| Compound | Case | Theory | Remark | qB(reacting Ti, TS) from Bader charge analysis [e] | qB(reacting Ru, TS) from Bader charge analysis [e] | qB(reacting O, TS) from Bader charge analysis [e] |
|---|---|---|---|---|---|---|
| bare TiN(100) surface | reaction RuO4 → RuO3* + O* at a full inhibitor layer of thiophene (bound by thiophene → C4H3S* + ½ H2; 3.9 per nm²), less one molecule per cell,, 1.78 nm² cell | r2SCAN+rVV10 | an unconfirmed saddle; other bonds change too | 1.96 | 1.33 | -0.97 |